Calculated properties

Ge2Te3 [#148] was studied in r2SCAN+rVV10, where its volume equals 33.6 Å³/atom.
NpK2O4 [#139] was studied in r2SCAN+U, where its largest atomic moment equals 0.95 μB, its magnetisation equals 0.00 T and its lead of parallel spins over the best other order equals -15 meV per magnetic atom.